Calculated properties

formula & symmetry & system & theory & remark & E$_{surf}$ [J m-2] \\
\hline
Sc$_{4}$SiPS$_{2}$ & I$\bar{4}$m2, #119 & (100) surface plane, 7.9-Å-thick slab & r²SCAN+rVV10 & doubtful: it includes the strain energy of another functional's geometry & 1.0 \\
BaNiRuGe$_{2}$ & I$\bar{4}$m2, #119 & (100) surface plane, 8.1-Å-thick slab & HSE & doubtful: it includes the strain energy of another functional's geometry & 1.1 \\
BaSrGe$_{3}$ & Cmcm, #63 & (001) surface plane, 10.5-Å-thick slab & r²SCAN & - & 0.5 \\
ScZrZn2 & Fm-3m & (110) surface, 11.6 Å film & HSE & doubtful: it includes the strain energy of another functional's geometry & 1.6 \\
MgLa$_{2}$ & Cmcm, #63 & (001) surface plane, 5.7-Å-thick slab & r²SCAN & doubtful: the cells may differ in a second way, such as a distortion that only some of them made, so their differences needn't come from the stated change & 0.8 \\
Ba$_{2}$MgAu & R3m, #160 & (11$\bar{2}$0) surface plane, 4.7-Å-thick slab & HSE & doubtful: it includes the strain energy of another functional's geometry & 0.4 \\
V$_{5}$Al$_{3}$ & I4/mmm, #139 & (100) surface plane, 9.1-Å-thick slab & HISS & doubtful: it includes the strain energy of another functional's geometry & 2.3 \\
YPdBi$_{2}$ & P4/nmm, #129 & (100) surface plane, 6.9-Å-thick slab & GGA-PBEsol & - & 0.9 \\
TlCu$_{3}$Se$_{2}$ & C2/m, #12 & (110) surface plane, 11.1-Å-thick slab & HSE & - & 0.3 \\
Ca$_{3}$Mg$_{2}$Ga & Cmmm, #65 & (100) surface plane, 8.0-Å-thick slab & GGA-PBEsol & - & 0.7 \\
NbCo$_{2}$ & P6$_{3}$/mmc, #194 & (10$\bar{1}$0) surface plane, 8.2-Å-thick slab & GGA-PBEsol & - & 3.0 \\
Pt$_{2}$Cu$_{3}$Al$_{2}$ & R3m, #160 & (11$\bar{2}$0) surface plane, 5.5-Å-thick slab & BEEF-vdW & doubtful: it includes the strain energy of another functional's geometry & 1.4 \\
CaSn2Bi2 & R-3m & (10-11) surface, 7.7 Å film & r²SCAN & - & 0.7 \\
Sc$_{6}$SbSe$_{5}$ & C2/m, #12 & (010) surface plane, 5.8-Å-thick slab & r²SCAN & - & 0.9 \\
La$_{3}$Ag$_{3}$In & P$\bar{1}$, #2 & (010) surface plane, 11.2-Å-thick slab & r²SCAN & - & 0.7 \\
PtAu$_{3}$ & Pmmm, #47 & (110) surface plane, 9.3-Å-thick slab & HSE & doubtful: it includes the strain energy of another functional's geometry & 1.0 \\
Hg$_{2}$SSe & I$\bar{4}$2d, #122 & (110) surface plane, 8.5-Å-thick slab & PET-OMAD-S (machine-learned potential) & - & 0.2 \\
Ta2V2CN3 & P3m1 & (11-20) surface, 6.2 Å film & GGA-PBEsol & - & 1.6 \\
ZrNi$_{3}$Ge$_{2}$ & P6$_{3}$/mmc, #194 & (10$\bar{1}$0) surface plane, 3.4-Å-thick slab & GGA-PBEsol & - & 1.9 \\
V4Cr2Mn3 & P-3m1 & (10-10) surface, 13.9 Å film & PET-OMat-S (machine-learned potential) & - & 3.2 \\
Fe2Co & P-6m2 & (11-20) surface, 4.9 Å film & r²SCAN & doubtful: the reference from which the result counts may be unsound & 0.0 \\
Ti5MoZn4 & P4/mmm & (110) surface, 8.9 Å film & SevenNet-l3i5 (machine-learned potential) & - & 1.4 \\
WTaAs$_{3}$ & C2/m, #12 & (100) surface plane, 22.1-Å-thick slab & r²SCAN & - & 0.7 \\
Nb$_{6}$Cr$_{7}$ & R$\bar{3}$m, #166 & (10$\bar{1}$1) surface plane, 4.2-Å-thick slab & SevenNet-0 (machine-learned potential) & - & 2.8 \\
CaTiF6 & Fm-3m & (001) surface, 4.1 Å film & DFT-LDA & - & 0.5 \\
YScAsTe & R3m, #160 & (11$\bar{2}$0) surface plane, 6.0-Å-thick slab & SevenNet-0 (machine-learned potential) & - & 0.8 \\
cadmium metastannate & P2$_{1}$/m, #11 & (010) surface plane, 8.1-Å-thick slab & HSE & - & 1.1 \\
Mg$_{2}$GaAl$_{2}$ & P2/m, #10 & (001) surface plane, 13.8-Å-thick slab & PET-OMAD-S (machine-learned potential) & - & 1.0 \\
CuInSn & P4$_{2}$/mmc, #131 & (101) surface plane, 10.9-Å-thick slab & HSE12 & doubtful: it includes the strain energy of another functional's geometry & 0.6 \\
lanthanum titanium trioxide & C2/m, #12 & (100) surface plane, 13.1-Å-thick slab & r²SCAN & - & 0.6 \\
BaSe2S & P-421m & (100) surface, 3.5 Å film & PBEsol+D3(BJ) & doubtful: it includes the strain energy of another functional's geometry & 0.7 \\
InGaP2 & P3m1 & (11-20) surface, 6.0 Å film & rev-vdW-DF2 & doubtful: it includes the strain energy of another functional's geometry & 0.7 \\